intermetallic Ti$_{2}$Nb$_{3}$Mo$_{2}$ [C2/m, No. 12] by r2SCAN meta-GGA => field gradient Vzz (Ti) -0.63 ×10²¹ V/m², field gradient's asymmetry (Ti) 0.37, quadrupole coupling size (Ti) 3.77 MHz, highest NQR line (Ti) 0.797 MHz, field gradient Vzz (Mo) 4.28 ×10²¹ V/m², field gradient's asymmetry (Mo) 0.32
iridium palladium germanide Ir$_{3}$PdGe$_{4}$ [Pm, No. 6] by r2SCAN meta-GGA => field gradient Vzz (Pd) 7.47 ×10²¹ V/m², field gradient's asymmetry (Pd) 0.80, quadrupole coupling size (Pd) 119 MHz, highest NQR line (Pd) 32.6 MHz
intermetallic Cu$_{12}$Zn$_{5}$Ga$_{2}$ [C2/m, No. 12] by r2SCAN meta-GGA => field gradient Vzz (Ga) -5.33 ×10²¹ V/m², field gradient's asymmetry (Ga) 0.46, quadrupole coupling size (Ga) 22.0 MHz, highest NQR line (Ga) 11.4 MHz
cesium rubidium thallium hydride Cs$_{3}$RbTl$_{2}$H$_{6}$ [P$\bar{3}$m1, No. 164] by r2SCAN+rVV10 => field gradient Vzz (Rb) -1.28 ×10²¹ V/m², field gradient's asymmetry (Rb) 0.00, quadrupole coupling size (Rb) 4.14 MHz, highest NQR line (Rb) 2.07 MHz, field gradient Vzz (Tl) -29.1 ×10²¹ V/m², field gradient's asymmetry (Tl) 0.00
intermetallic MgFePd$_{4}$Ga$_{2}$ [P4/mmm, No. 123] by r2SCAN meta-GGA => field gradient Vzz (Pd) 2.07 ×10²¹ V/m², field gradient's asymmetry (Pd) 0.37, quadrupole coupling size (Pd) 33.1 MHz, highest NQR line (Pd) 9.68 MHz
Ag$_{3}$S$_{2}$Br$_{2}$ [C2/m, No. 12] by r2SCAN meta-GGA => field gradient Vzz (S) 18.6 ×10²¹ V/m², field gradient's asymmetry (S) 0.38, quadrupole coupling size (S) 31.3 MHz, highest NQR line (S) 16.0 MHz, field gradient Vzz (Br) -7.13 ×10²¹ V/m², field gradient's asymmetry (Br) 0.15
SrZn(SO$_{4}$)$_{2}$ [R$\bar{3}$, No. 148] by r2SCAN meta-GGA => field gradient Vzz (Sr) 2.01 ×10²¹ V/m², field gradient's asymmetry (Sr) 0.00, quadrupole coupling size (Sr) 14.8 MHz, highest NQR line (Sr) 2.47 MHz, field gradient Vzz (Zn) -0.93 ×10²¹ V/m², field gradient's asymmetry (Zn) 0.00
calcium nickel cobalt nitride Ca$_{2}$NiCoN$_{2}$ [P4$_{2}$/mnm, No. 136] by r2SCAN meta-GGA => field gradient Vzz (N) -2.26 ×10²¹ V/m², field gradient's asymmetry (N) 0.20, quadrupole coupling size (N) 1.11 MHz, highest NQR line (N) 0.891 MHz
intermetallic RhSn [P6/mmm, No. 191] by r2SCAN meta-GGA => field gradient Vzz (Rh) -6.70 ×10²¹ V/m², field gradient's asymmetry (Rh) 0.93
intermetallic FePdPtZn [I$\bar{4}$m2, No. 119] by r2SCAN meta-GGA => field gradient Vzz (Pd) 3.05 ×10²¹ V/m², field gradient's asymmetry (Pd) 0.00, quadrupole coupling size (Pd) 48.7 MHz, highest NQR line (Pd) 14.6 MHz, field gradient Vzz (Zn) -1.28 ×10²¹ V/m², field gradient's asymmetry (Zn) 0.00
lanthanum gold silicide La$_{2}$AuSi [P2$_{1}$/m, No. 11] by r2SCAN meta-GGA => field gradient Vzz (Si) -1.68 ×10²¹ V/m², field gradient's asymmetry (Si) 0.76
Mg2MnTe3 [Cc] by r2SCAN+rVV10 => field gradient Vzz (Mn) -0.098 ×10²¹ V/m², field gradient's asymmetry (Mn) 0.57, quadrupole coupling size (Mn) 0.781 MHz, highest NQR line (Mn) 0.222 MHz